DFT results

DFT-LDA run on CoNi4Si10 (Immm), neutral Ni vacancy (site 1 of 2), 30-atom cell, from the pure elements (remark: doubtful: it includes the strain energy of another functional's geometry) finished: E_form = 2.82 eV
HSE06+D3(BJ) run on willemite-II N4Si3, neutral N vacancy, 28-atom cell finished: calculated widest gap in the density of states around EF = 2.463 eV, calculated electronic gap between occupied and empty levels = 0.000 eV, net spin magnetic moment per cell = 1 Bohr magnetons, highest spin moment of any atom = 0.097 Bohr magnetons; vs observed: undoped N4Si3 (amorphous): band gap = 5.0 eV (stoichiometric)
PET-OMAD-S (machine-learned potential) run on CdSe2Te2Zn3 (Cmm2) finished: bulk modulus B0 = 52 GPa
DFT (r2SCAN) run on AgCd2AlTe4 (Pmm2), neutral Al interstitial, 32-atom cell finished: DOS near EF (about ±0.4 eV) = 0.113 states/eV per atom
DFT (PBEsol) run on Al3In2N9Sc3Y (P31m) finished: electron effective mass m* = 0.50 m_0
PBE+D3(BJ) run on wurtzite ZnO (P63mc), (10-10) surface, 11.2 Å film (remark: doubtful: it includes the strain energy of another functional's geometry) finished: surface energy σ = 1.20 J m-2
DFT (PBEsol) run on (010) AuMn3Pd2 surface (Cmmm), 18.1 Å film finished: total magnetic moment per atom = 2.14 μB/atom
r²SCAN+SOC run on TiTaSi4 (Amm2) finished: DOS near EF (about ±0.2 eV) = 0.391 states/eV per atom
vdW-DF-C09 run on ZB AsIn, neutral As self-interstitial, 32-atom cell, As-rich (remark: doubtful: it includes the strain energy of another functional's geometry) finished: E_form = 2.84 eV
PET-OMat-S (machine-learned potential) run on CdHgS3Zn (Cm) finished: volume per atom = 24.2 Å³/atom
DFT-LDA run on PdNiGe2 (Pmc21), (010) surface, 5.9 Å film finished: DOS near EF (about ±0.2 eV) = 0.535 states/eV per atom
r²SCAN+D3(BJ) run on (010) NbO4V surface (P21/c), 9.4 Å film finished: total magnetic moment per atom = 0.33 μB/atom
hybrid DFT (HSE06) run on (100) GaPRu2 surface (P21), 4.8 Å film (remark: doubtful: the step to a band edge, which was taken from another method's bands, may not hold here) finished: calculated band-gap energy = 0.19 eV
DFT (PBE) run on C4TaZr3 (R-3m), neutral Zr vacancy (site 2 of 2), 32-atom cell finished: DOS near EF (about ±0.4 eV) = 0.289 states/eV per atom
PBE+D3 run on RbLaO2 (R-3m), (11-20) surface, 7.5 Å film (remark: doubtful: it includes the strain energy of another functional's geometry) finished: surface energy σ = 0.93 J m-2
DFT (PBEsol) run on O8Si2SnTi (P3m1) (remark: doubtful: the cell and its end members may not have kept one structure) finished: alloy formation enthalpy from the P3m1 parent compounds TiSi3O8 and TiSn3O8 = 2.976 meV/atom